1. CsErGeSe3 in P21/m: r2SCAN+rVV10 electron DOS mass mde 1.5 m0, effective density of states in the conduction band at 300 K 4.5e+19 per cm³, energy offset of the second conduction band from the first 0.87 eV, hole effective mass mh* 0.91 m0, hole density-of-states effective mass 2.4 m0, VB effective density of states at 300 K 9.5e+19 per cm³
2. α-Ca2P2O7: r2SCAN meta-GGA electron DOS mass mde 0.52 m0, effective density of states in the conduction band at 300 K 9.5e+18 per cm³, energy offset of the second conduction band from the first 0.68 eV, hole effective mass mh* 12 m0, hole density-of-states effective mass 13 m0, VB effective density of states at 300 K 1.2e+21 per cm³
3. Pb2CdPuO6 in C2/m: r2SCAN meta-GGA electron DOS mass mde 10 m0, effective density of states in the conduction band at 300 K 8.1e+20 per cm³, energy separation to the next conduction band of the same spin 0.00 eV, hole effective mass mh* 20 m0, hole density-of-states effective mass 10 m0, VB effective density of states at 300 K 8.5e+20 per cm³
4. lead bromide (PbBr3) in C2/m: r2SCAN+rVV10 electron DOS mass mde 5.0 m0, effective density of states in the conduction band at 300 K 2.8e+20 per cm³, energy offset of the second conduction band from the first 1.67 eV, hole effective mass mh* 2.3 m0, hole density-of-states effective mass 6.5 m0, VB effective density of states at 300 K 4.2e+20 per cm³